With PET-MAD-S 1.6 (machine-learned potential), we obtain for C7Si5 [No. 6] an isotropic shear modulus μ (Hill approximation) of 190.5 GPa, an aggregate Young's modulus Y (VRH) of 443.9 GPa, a Hill-averaged Poisson ratio of 0.165, a longitudinal sound speed in the polycrystalline material of 11.95 km/s, an isotropic aggregate VS of 7.564 km/s and a Debye temperature (elastic) of 1177 K.
Calculations on V3Si5Ge [No. 5] with PET-MAD-S 1.6 (machine-learned potential) yield an isotropic shear modulus μ (Hill approximation) of 145.4 GPa, an aggregate Young's modulus Y (VRH) of 339.2 GPa, a Hill-averaged Poisson ratio of 0.166, a longitudinal sound speed in the polycrystalline material of 8.264 km/s, an isotropic aggregate VS of 5.229 km/s and a Debye temperature (elastic) of 734.2 K.